monoclinic HfO<sub>2</sub>, Se<sub>O</sub> center, O site in a shell of 3 Hf, mean radius 2.08 Å, charge states +6 and +5 with net moments of 0 μB and 1 μB respectively, the +5 state being metastable
functional: DD-r2SCAN
remark: it has rearranged away from the named sites; one charge is never the lowest (negative U); an unsure charge correction; such values missed their lab check
FWHM at 0 K of the luminescence from electron capture by a centre of charge +6: 0.49 eV

4H-SiC (P6<sub>3</sub>mc), Hg<sub>Si</sub> center, at the h site of Si, total magnetic moment 1 μ_B for q = -1 and 0 μ_B for q = -2
functional: DD-r2SCAN
remark: such values missed their lab check
FWHM at 0 K of the luminescence from electron capture by a centre of charge -1: 0.34 eV
FWHM at 0 K of the luminescence from hole capture by a centre of charge -2: 0.32 eV

beta-Si<sub>3</sub>N<sub>4</sub> (P6<sub>3</sub>/m), C<sub>i</sub> center, total magnetization (μB): 1 for q = -3, 0 for q = -4, metastable minimum for q = -3
functional: r²SCAN
remark: one charge is never the lowest (negative U); the same atoms are lower as another defect; an unsure charge correction; such values missed their lab check
FWHM at 0 K of the luminescence from hole capture by a centre of charge -4: 0.65 eV